DFT results

Task: estimate the r2SCAN result for the fluorine-tantalum pair (F_O–Ta_Hf) in HfZrO₄ (space group #7) (polar orthorhombic phase, Hf and Zr in alternate (001) planes, charge -2, on the O site with 2 Hf at 2.13 to 2.25 Å and 2 Zr at 2.13 to 2.26 Å) (remark: such values missed their lab check, which had only other elements; the frozen core may make Hf's shifts 10 to 20% too large).
Answer: Hf 4f initial-state CLS (binding-energy scale, perfect-crystal reference) of one atom at a distance of 2.8 Å from the defect centre -0.13 eV and Hf 4f initial-state CLS (binding-energy scale, perfect-crystal reference) of one atom at a distance of 3.6 Å from the defect centre -0.55 eV